cubic diamond (Fd-3m) with 1.56% substitution of C by As (dopant density 2.8×10²¹ cm⁻³), neutral dopants arranged periodically, cell fixed to the undoped r2SCAN cell by DFT-r2SCAN (remark: not checked against measurements) => calculated change in the band gap from the dopants' lattice strain alone -0.077 eV
surface reaction Ti(CH₃)Cl₃(a) → TiCl₃(a) + CH₃(a) on Al-terminated Al₃Ti(110) with H preadsorbed at 17.1 atoms nm⁻², surface cell area 1.4 nm² by harmonic transition-state theory on r2SCAN+rVV10//rev-vdW-DF2 (remark: the same calculation in rev-vdW-DF2 missed its lab check on clean surfaces' barriers; the saddle has no imaginary mode on a rigid slab; the layer rearranges into a higher form than its reference, and a lower one may exist; the search may have missed a lower arrangement of the layer; any barrier to entering the layer is left out; may be too fast, as any rise to the separated fragments isn't counted) => log10 of the reaction probability per collision from the gas (300 °C, if the layer doesn't block it) 0.0
hydroxylated (1̄11) facet of m-HfO₂ bearing 2.3 terminal and 2.3 bridging OH groups plus 2.3 adsorbed H₂O per nm², Zr atom (in C9H17N2Zr; bonded to 2 N and 5 C, and to 2 O of the surface) of the adsorbed product of the step O-H* + ZrCp(NMe2)3 → O-Zr(C5H5)(NMe2)2* + HNMe2, adsorbed at an areal density of 0.76/nm² by r2SCAN+rVV10 (remark: the product may have lower forms) => height above the adsorbate-free surface's top heavy atom 1.5 Å
thermal ALD of Rh on Rh(100) using sequential pulses of Rh(C₂H₄)₂(acac), O₂ and H₂, doses: 10 Pa for 2 s then 100 Pa for 10 s then 100 Pa for 10 s, with 5 s purges, acac: acetylacetonate by a mean-field microkinetic model on optB88-vdW//rev-vdW-DF2 (worse than guessing on published processes) (remark: this model missed its lab check; the model has no sink for the precursor's carbon, so any that stays limits growth; no sign that the precursor is stable; saturation is unsure, as dense layers rebuild the surface) => highest temperature of the ALD window (scanned from 50 to 400 °C) 400 °C
amorphous InZnO_x (In/Zn = 2/1), O atom (bonded to 2 In and 1 Zn; to 2 In and 2 Zn without the defect; 2.95 Å from the defect) at an O vacancy holding two H (charge +2; as one H on metal and a hydroxyl; the missing O was bonded to 3 In and 1 Zn; nearest metals In at 2.1 Å, In at 2.1 Å, In at 2.6 Å, Zn at 2.9 Å and In at 3.2 Å) by DFT-r2SCAN (remark: not checked against measurements; a learned potential made the glass; without the cell's charged background, about 0.2 eV higher per unit of positive charge; with the core hole its sign may differ) => initial-state O 1s binding-energy shift (relative to its element's mean in the defect-free film) -0.26 eV, initial-state O 1s binding-energy shift (relative to the same atom without the defect) -0.17 eV
bare α-quartz SiO₂(0001) reconstructed with surface Si-O-Si bridges, band of the N-C stretch of CH2 bonded to C and N (mixed with the Si-N stretch of N bonded to two C and two Si; the 2nd highest in wavenumber of 3 such; one mode per cell) at the reacting site after the step Hf(NEtMe)4 → Hf(NEtMe)3* + NEtMe*, cell area 1.4 nm² by r2SCAN+rVV10 (remark: the product may have lower forms; less sure, as it couples to atoms that were held) => share of the named motion in the band 32 %
lone Mo adatom at a step of V(110) whose edge runs along a close-packed row by DFT-PBEsol (remark: the same calculation in r2SCAN+rVV10 missed its lab check on metal adatoms; one such structure, met by chance) => adsorption energy from the free atom, once it has entered or rearranged the surface -7.044 eV
a 5-atom Au cluster on bare RuAl(110), lowest heaped or upright form by DFT-PBEsol => shortest Au-Au distance within the cluster 2.72 Å, shortest distance to a surface Al atom 2.58 Å, net Bader charge on the cluster -1.75 e, net Hirshfeld spin moment on the cluster 0.0 μB, adhesion energy against the free cluster frozen in this shape (positive if bound) 10.59 eV
Mn at the Σ3 (111)[1-10] symmetric tilt grain boundary in fcc Ir, one solute atom per 0.77 nm² by DFT-PBEsol (remark: the same calculation in r2SCAN missed its lab check) => segregation energy from a substitutional site in bulk Ir (negative if bound) (most stable site) -0.10 eV
Si(SiH₃)₃-Br + OH⁻ (Si-Br cleavage in water, cluster model of halogen-etched Si), 1 M etchant, +4 explicit H2O, direct reaction, no adduct formed by r2SCAN-D4/SMD//B3LYP-D4 (remark: this method missed its lab check; no saddle was found, so a constrained structure stands in for it) => Gibbs energy of the transition state relative to the separated reactants (Si-O forms, Si-Br breaks and H transfer, 25 °C) 32.2 kJ/mol
tantalum disilicide (space group No. 180), zirconium impurity atoms dissolved, chemical potentials bounded by the elemental phases or spontaneous vacancy formation, competing compounds not considered by optB86b-vdW on r2SCAN geometries (remark: the same calculation in r2SCAN missed its lab check; this route is in doubt) => equilibrium activation energy of diffusion by Ta vacancies, from its most stable site (Ta-rich) 8.46 eV, equilibrium activation energy of diffusion by Ta vacancies, from its most stable site (Si-rich) 7.10 eV
clean GaN (101̄0), reaction C3H8(g) → CH(CH3)2* + H* (dissociative adsorption; CH(CH3)2 goes to the Ga atom and H to the N atom) at two top atoms that face each other across a trough (bare Ga and bare N), 1.32 nm² surface cell by r2SCAN+rVV10 => Bader charge of the reacting Ga atom at the transition state 1.62 e, Bader charge of the reacting N atom at the transition state -1.56 e, Bader charge of the reacting C atom at the transition state -0.39 e, Bader charge of the reacting H atom at the transition state 0.37 e
Ag atom inserted into amorphous Zn₂SiO₄, q = -1, midgap Fermi level, mean over the most stable site in each supercell by PBEsol on r2SCAN geometries (remark: not checked against measurements; a learned potential made the glass) => solution energy (against bulk Ag) 2.62 eV, solution energy (against a free Ag atom) -0.47 eV
amorphous In-Ga-Zn oxide (In:Ga:Zn = 5:1:3), Zn atom (bonded to 3 O and 1 H; to 4 O without the defect; 1.84 Å from the defect) at an O vacancy with one H 3.0 Å away (charge -1; as H on metal; the missing O was bonded to 1 Ga and 2 Zn; the metals nearest to the vacant site are Ga at 1.6 Å, Zn at 1.7 Å, Zn at 2.0 Å, Zn at 3.0 Å and Zn at 3.2 Å) by HSE06 on r2SCAN geometries (remark: such values missed their lab check; a learned potential made the glass; it may ionize in a larger cell; metals trap two of the electrons, and in HSE06 such forms are almost never as stable as charge +1) => quadrupole coupling C_Q of ⁶⁷Zn 32.8 MHz
bare anatase TiO2(101), C atom (bonded to O and 2 C, and to O of the surface) of intact adsorbed hexafluoroacetylacetone (enol), coverage 0.86 per nm² by r2SCAN ΔSCF on r2SCAN+rVV10 geometries (remark: its lab check passed, but had no case like this; at best metastable, as a reacted form is lower) => core-level C 1s binding energy (from the vacuum level of the adsorbate-free surface, calibrated to one measured line) 293.98 eV
HZO (space group No. 7), (Si(Hf)–C(O)) defect complex, polar orthorhombic phase, Hf and Zr in alternate (001) planes, charge -1, spin 1/2, on the O site with 2 Hf and 2 Zr at a mean 2.19 Å, about C1 symmetry, nucleus: Zr with 6 O at 2.04 to 2.28 Å and 1 C at 2.33 Å, 2.33 Å from the atom with the most spin by DFT-HSE06 (remark: this charge is never the stable one) => net f spin on the atom (in its PAW sphere) 0.001 electrons
amorphous In-Ga-Zn oxide (In:Ga:Zn = 2:3:1), Ga atom (bonded to 4 O; 3.99 Å from the defect) at interstitial H (charge +1; as a hydroxyl; nearest metals Zn at 2.3 Å, Zn at 2.4 Å, Ga at 2.4 Å, Ga at 2.5 Å and In at 3.0 Å) by DFT-r2SCAN (remark: not checked against measurements; a learned potential made the glass; without the cell's charged background, about 0.2 eV higher per unit of positive charge; with the core hole its sign may differ) => initial-state Ga 1s binding-energy shift (relative to its element's mean in the defect-free film) -0.22 eV, initial-state Ga 1s binding-energy shift (relative to the same atom without the defect) 0.06 eV
adsorbed Co(Me-amd) → adsorbed Co + adsorbed Me-amd on a mixed-terminated (Co/Si) CoSi₂(110) slab, Me-amd: N,N'-dimethylacetamidinate by harmonic transition-state theory on optB88-vdW//rev-vdW-DF2 (remark: the same calculation in rev-vdW-DF2 missed its lab check on barriers) => log10 of the forward rate constant in s⁻¹ (200 °C) 7.7, log10 of the forward rate constant in s⁻¹ (300 °C) 8.6, log10 of the forward rate constant in s⁻¹ (400 °C) 9.2, log10 of the backward rate constant in s⁻¹ (300 °C, per site at unit coverages) 4.3
B_Si–H complex near the interface of HfO₂/SiO₂ on Si₀.₇₅Ge₀.₂₅(001) strained to Si, 0.0 Å into the Si₀.₇₅Ge₀.₂₅ from interface 1, its upper (001) face against SiO₂ by DFT-r2SCAN (remark: one site in one model; not checked against measurements) => binding energy (positive if bound) relative to interstitial H 6.6 Å into the Si0.75Ge0.25 (Fermi level at the VBM of Si0.75Ge0.25) 2.05 eV, binding energy (positive if bound) relative to interstitial H 6.6 Å into the Si0.75Ge0.25 (Fermi level at mid-gap of Si0.75Ge0.25) 2.21 eV, binding energy (positive if bound) relative to interstitial H 6.6 Å into the Si0.75Ge0.25 (Fermi level at the CBM of Si0.75Ge0.25) 1.66 eV
amorphous Ga-Zn oxide (Ga:Zn = 1:5), Zn atom (bonded to 4 O at 1.92 to 2.08 Å) (the higher in coupling of 2 such), defect-free, quenched sample 4 by HSE06 on r2SCAN geometries (remark: such values missed their lab check; a learned potential made the glass) => quadrupole coupling C_Q of ⁶⁷Zn 26.0 MHz
polar orthorhombic ZrO₂ (space group 29) with cation-site Er at 6.25% and compensating O vacancies on 1.56% of the O sublattice, (111) film, 0% biaxial strain, Zr₃₀Er₂O₆₃ SQS cell, homogeneous polarization switching via Pbcm with O crossing the cation planes by DFT-r2SCAN (remark: not checked against measurements) => switching barrier 146.3 meV per formula unit, energy of the reversed state relative to the start, with the dopants left in place 2.4 meV per formula unit, spontaneous polarization (half the charge switched along c) 67.7 μC/cm²
amorphous 1:3:2 indium-gallium-zinc oxide, Ga atom (bonded to 4 O; 3.30 Å from the defect) at an O vacancy with one H 3.8 Å away (charge -1; as H on metal; the missing O was bonded to 3 Ga; the metals nearest to the vacant site are Ga at 1.4 Å, In at 2.1 Å, Zn at 2.4 Å, Ga at 3.3 Å and Ga at 3.4 Å) by DFT-r2SCAN (remark: not checked against measurements; a learned potential made the glass; metals trap two of the electrons, and in HSE06 such forms are almost never as stable as charge +1; without the cell's charged background, about 0.2 eV higher per unit of positive charge; with the core hole its sign may differ) => initial-state Ga 1s binding-energy shift (relative to its element's mean in the defect-free film) -0.15 eV, initial-state Ga 1s binding-energy shift (relative to the same atom without the defect) -0.09 eV
normal spinel magnesium aluminate, Ta(Mg) defect by r2SCAN with HSE06 band edges => highest stable charge 3 e, lowest stable charge -1 e
dissociation of adsorbed MoBr₄ into MoBr₃* and Br* on Si-terminated Mo₃Si(110) bearing 3.7 N(CH₃)₂ per nm², surface cell area 1.35 nm² by RPBE//rev-vdW-DF2 (remark: the layer rearranges into a higher form than its reference, and a lower one may exist; the search may have missed a lower arrangement of the layer; any barrier to entering the layer is left out) => energy of the transition state relative to the gas-phase reactant 1.14 eV